1. ZrN (Fm-3m), silicon incorporated on the nitrogen sublattice: r2SCAN (remark: not checked against measurements) E_sol(Si) vs. bulk Si and N2 5.76 eV
2. single Ga impurity atom in amorphous BN with sp² bonding, q = +1, EF = Eg/2 above the VBM, average of the lowest-energy sites of all cells: PBEsol on r²SCAN geometries (remark: not checked against measurements; the glass is a bond-switching model; the glass settled further in some cells; this method may prefer other sites) dissolution energy relative to bulk Ga -0.14 eV, solution energy with a gas-phase Ga atom as reference -3.21 eV
3. extra Zn atom in amorphous SiO2 with one OH group per six Si, q = +2, EF = Eg/2 above the VBM, average of the lowest-energy sites of all cells: DD-PBE0 on r²SCAN geometries (remark: not checked against measurements; the glass is a bond-switching model) solution energy with a gas-phase Zn atom as reference -0.89 eV
4. W2C (P-31m), ruthenium incorporated on the tungsten sublattice, Δμi ≤ 0 and vacancy E_f ≥ 0 as the only bounds on the rich limits, no limits from other compounds: RPBE on r²SCAN geometries (remark: not checked against measurements) E_sol(Ru), W-rich, μ_Ru = E_bulk(Ru) 0.54 eV, E_sol(Ru), C-rich, μ_Ru = E_bulk(Ru) 0.49 eV
5. Ta2C (P-3m1), interstitial hydrogen, lowest-energy site, H coordinated by 4 Ta, relative to gas-phase H2: r2SCAN (remark: not checked against measurements) E_sol (no ZPE) -0.22 eV, ZPE-corrected solution energy -0.10 eV
6. Ni_i in amorphous Si3N4, q = 0, average of the lowest-energy sites of the cells: DD-PBE0 on r²SCAN geometries (remark: not checked against measurements; a learned potential made the glass; the guest binds to a flaw of the glass in some cells) solution energy with a gas-phase Ni atom as reference -2.74 eV
7. hydrogenated amorphous silicon carbide (SiC:H) with 42% H (modelled as Si40C44H60), one He atom, at one cell's lowest site, centred 2.37 Å from the nearest atom of the undisturbed glass, closest contact He to H 2.40 Å: r²SCAN+rVV10 (remark: not checked against measurements; the glass is a bond-switching model) solution energy (relative to the free gas, negative if bound) -0.02 eV, ZPE correction to E_sol 0.02 eV
8. AlRh (Pm-3m), interstitial fluorine, lowest-energy site, F coordinated by 2 Al, F from HF with H2 released: r²SCAN+rVV10 on rescaled r²SCAN geometries (remark: not checked against measurements) E_sol (no ZPE) 3.66 eV, solution energy including r2SCAN zero-point energy 3.61 eV
9. RuSi (Pm-3m), interstitial B, most stable site, B next to 2 Si and 4 Ru, B taken from B2H6 with release of H2: RPBE on rescaled r²SCAN geometries (remark: not checked against measurements) E_sol (no ZPE) 2.63 eV, solution energy including r2SCAN zero-point energy 2.33 eV
10. amorphous organosilica (SiCOH) with a quarter of its siloxane linkages replaced by Si-CH2-Si (represented by Si32C16O48H32), one CO2 molecule, site of lowest insertion energy in one supercell, nearest atom of the unperturbed glass 2.7 Å from its center, tightest contact O–H 2.53 Å: r²SCAN on r²SCAN+rVV10 geometries (remark: not checked against measurements; the glass is a bond-switching model) solution energy (relative to the free gas, negative if bound) -0.16 eV
11. amorphous Al2O3, one He atom, at one cell's lowest site, centred 2.52 Å from the nearest atom of the undisturbed glass, closest contact He to Al 2.58 Å: r²SCAN on r²SCAN+rVV10 geometries (remark: not checked against measurements; a learned potential made the glass) solution energy (relative to the free gas, negative if bound) 0.15 eV
12. amorphous SiBCN with 8% H (modelled as Si28B24N54C8H10), one HF molecule, at one cell's lowest site, centred 2.08 Å from the nearest atom of the undisturbed glass, closest contact H to N 1.63 Å: r²SCAN+rVV10 (remark: not checked against measurements; the glass is a bond-switching model; for the intact gas, which may also react with the glass) solution energy (relative to the free gas, negative if bound) -0.71 eV, ZPE correction to E_sol 0.07 eV
13. non-crystalline silicon oxycarbide containing 9 atom % C but no H (simulation cell Si42C10O64), one Kr atom, at one cell's lowest site, centred 3.46 Å from the nearest atom of the undisturbed glass, closest contacts Kr to O 3.47 Å and Kr to O 3.61 Å: r²SCAN on r²SCAN+rVV10 geometries (remark: not checked against measurements; the glass is a bond-switching model) solution energy (relative to the free gas, negative if bound) -0.09 eV
14. Mn_i in amorphous SiO2, q = 0, average of the lowest-energy sites of the cells: r²SCAN+rVV10 on r²SCAN geometries (remark: not checked against measurements; a learned potential made the glass) dissolution energy relative to bulk Mn 2.27 eV, solution energy with a gas-phase Mn atom as reference -1.18 eV
15. an extra Al atom in amorphous Zr61Ni39, relaxed from the largest voids, mean over sites: r2SCAN (remark: not checked against measurements; a learned potential made the glass) dissolution energy relative to bulk Al -0.55 eV
16. Ge_i in amorphous Ta2N, optimized from starting points in the largest free-volume pockets, avg. over sites: PBEsol on r²SCAN geometries (remark: not checked against measurements; a learned potential made the glass; the glass settled further at some sites) dissolution energy relative to bulk Ge -0.66 eV